First-principles data

Fe$_{4}$Ni$_{3}$ [C2/m, no. 12], (110) surface, 11.8 Å film / GGA-PBE / E$_{surf}$ 2.11 J/m²